{"formula": "adsorbate-free Ru(0001)", "case": "band of the symmetric Ru-C stretch of CH2 bonded to C and three Ru (mixed with the skeletal bend at Ru bonded to C and 9 Ru; one mode per cell) at the reacting site before the step ZnEt* → Zn* + Et* (earlier: ZnEt2 dissociates at its bond to Et), cell covering 1.0 square nanometres", "xc": "rev-vdW-DF2", "mean length of the stretching bonds [Å]": 2.210}
{"formula": "α-quartz SiO2(10-10) surface with 7.6 vicinal silanols/nm²", "case": "band of the Si-O stretch of OH bonded to Si (the higher in wavenumber of 2 such; 3 modes per cell) at the reacting site before the step O-H* + HfCl4 → O-HfCl3* + HCl, cell covering 1.3 square nanometres", "xc": "rev-vdW-DF2", "mean length of the stretching bonds [Å]": 1.630}
{"formula": "hydroxylated α-Al2O3(0001) with a bridging OH density of 15.3 nm⁻²", "case": "band of the Ru-C stretch of CH bonded to two C and Ru (mixed with the skeletal bend at CH bonded to two C and Ru; the lower in wavenumber of 2 such; one mode per cell) at the reacting site after the step Ru(chd)(CO)3 → Ru(chd)(CO)2* + CO (chd = 1,3-cyclohexadiene), cell covering 1.4 square nanometres", "xc": "PBEsol", "remark": "the product may have lower forms", "mean length of the stretching bonds [Å]": 2.186}
{"formula": "amorphous InGaZnO4 with 6.9 OH per nm²", "case": "band of the O-H stretch of hydrogen-bonded OH bonded to Ga and In (one mode per cell) at the reacting site before the step O-H* + O-MoO2Cl* → (O)2MoO2* + HCl (earlier: MoO2Cl2 binds at O-H and loses Cl as HCl), 1.2 nm² cell", "xc": "rev-vdW-DF2", "remark": "one small patch, and a learned potential made the glass", "mean length of the stretching bonds [Å]": 0.995}
{"formula": "fully OH-covered Si-face 4H-SiC(0001) surface (one OH on each surface Si)", "case": "band of the Si-O stretch of OH bonded to Hf and Si (2 modes per cell) at the reacting site after the step O-H* + Hf(NMe2)4 → O-Hf(NMe2)3* + HNMe2, cell covering 1.0 square nanometres", "xc": "r2SCAN+rVV10", "remark": "an idealized termination; the product may have lower forms", "mean length of the stretching bonds [Å]": 1.695, "Cartesian force constant between the bond's two atoms (along the bond) [eV/Å²]": 17.3}
{"formula": "otherwise H-covered Si(110)", "case": "band of the Si-H stretch of SiH bonded to Ge and two Si (one mode per cell) beside the reacting site before the step SiH2Cl2(g) → SiHCl2* + H* (at two bonded surface atoms (bare Ge and bare Ge)), 1.3 nm² cell", "xc": "rev-vdW-DF2", "mean length of the stretching bonds [Å]": 1.511}
{"formula": "(0001) surface of β-Si3N4 bearing 6.0 NH2 and 6.0 NH per square nanometer", "case": "band of the Mo-N stretch of N bonded to C and Mo (mixed with the C-N stretch of N bonded to C and Mo; bend of NH bonded to Mo and Si; one mode per cell) at the reacting site after the step N-H* + Mo(NtBu)2(NMe2)2 → N-Mo(NtBu)2(NMe2)* + HNMe2, cell covering 1.5 square nanometres", "xc": "r2SCAN+rVV10", "remark": "the product may have lower forms", "mean length of the stretching bonds [Å]": 1.772, "Cartesian force constant between the bond's two atoms (along the bond) [eV/Å²]": 34.5, "share of the named motion in the band [%]": 32}
{"formula": "HfO2(001) (monoclinic, hydroxylated, 7.6 bridging OH/nm²)", "case": "band of the Hf-O stretch of OH bonded to two Hf (mixed with the antisymmetric Hf-O stretch of O bonded to three Hf; bend of OH bonded to two Hf; one mode per cell) at the reacting site before the step O-H* + (O)2HfCl2* → (O)3HfCl* + HCl (earlier: HfCl4 binds at O-H and loses Cl as HCl, then the grafted group loses Cl as HCl to another O-H; one surface proton had also moved), cell covering 1.1 square nanometres", "xc": "PBEsol", "mean length of the stretching bonds [Å]": 2.121}
{"formula": "AlN(10-10), clean surface", "case": "band of the Al-O stretch of O bonded to Al and Mo (mixed with the Mo-O stretch of O bonded to Al and Mo; one mode per cell) at the reacting site after the step MoO2Cl2 → MoO2Cl* + Cl*, cell covering 0.9 square nanometres", "xc": "r2SCAN+rVV10", "remark": "the product may have lower forms", "mean length of the stretching bonds [Å]": 1.758, "Cartesian force constant between the bond's two atoms (along the bond) [eV/Å²]": 14.5, "share of the named motion in the band [%]": 51}
{"formula": "adsorbate-free Al(111)", "case": "band of the antisymmetric C-H stretch of CH3 bonded to N (2 modes per cell) at the reacting site after the step SiMe3(NMe2) → SiMe3* + NMe2*, cell covering 1.1 square nanometres", "xc": "r2SCAN+rVV10", "remark": "the product may have lower forms", "mean length of the stretching bonds [Å]": 1.096, "Cartesian force constant between the bond's two atoms (along the bond) [eV/Å²]": 28.4}
{"formula": "Mo(110)-(2×1)-O with O in threefold hollows at half-monolayer coverage", "case": "band of the S-H stretch of SH bonded to three Mo (one mode per cell) at the reacting site after the step H2S → SH* + H* (H2S dissociates at a bond to H), cell covering 1.1 square nanometres", "xc": "PBEsol", "remark": "the product may have lower forms", "mean length of the stretching bonds [Å]": 1.379}
{"formula": "Ge(100)-2×1 saturated with one SH and one H per dimer (SH groups aligned on one side of the row)", "case": "band of the S-H stretch of weakly hydrogen-bonded SH bonded to Ge (2 modes per cell) at the reacting site before the step S-H* + MoO2Cl2 → S-MoO2Cl* + HCl, cell covering 1.3 square nanometres", "xc": "r2SCAN+rVV10", "mean length of the stretching bonds [Å]": 1.347, "Cartesian force constant between the bond's two atoms (along the bond) [eV/Å²]": 24.4, "hydrogen-bond length from H to S [Å]": 2.83}
{"formula": "adsorbate-free Cu(111)", "case": "band of the symmetric Ru-O stretch of O bonded to three Cu and Ru (mixed with the antisymmetric Cu-O stretch of O bonded to three Cu and Ru; one mode per cell) at the reacting site after the step RuO4 → RuO3* + O*, cell covering 0.9 square nanometres", "xc": "PBEsol", "remark": "the product may have lower forms", "mean length of the stretching bonds [Å]": 1.873}